Calculated properties

crystal & system & method & remark & energy relative to AbC AccA stacking [meV per unit cell] & interlayer spacing between the facing atomic planes [Å] \\
\hline
bilayer of GaSe-type GaInS2 (S-In-Ga-S from the bottom) on PtSe2 midway between AbC AccA and AbC BaaB stacking & sites lettered from the bottom, anions in capitals, strained to a common lattice & rev-vdW-DF2 & not checked against measurements; sensitive to the choice of valence shells & 19.23 & 3.084 \\